Calculated properties

| compound | space group | case | functional | result |
|---|---|---|---|---|
| VCoSi | Pnma | (100) surface, 8.9 Å film | PBE | mean distance to the nearest neighbour 2.332 Å; distance between the film's outermost nuclei 8.707 Å; shortest distance between two atoms 2.243 Å |
| Pt3SSe5 | P31m | sheet, 1 layer | PBE+D3(BJ) | mean distance to the nearest neighbour 2.466 Å; height between the outermost atoms 2.675 Å; lattice constant a 6.367 Å |
| MgCd3O4(010) slab | Amm2 | 4.3 Å thin film | PBEsol | mean distance to the nearest neighbour 2.052 Å; distance between the film's outermost nuclei 3.156 Å; shortest distance between two atoms 1.931 Å |
| In3P2As(100) slab | Imm2 | 4.2 Å thin film | r²SCAN | mean distance to the nearest neighbour 2.510 Å; distance between the film's outermost nuclei 2.848 Å; shortest distance between two atoms 2.488 Å |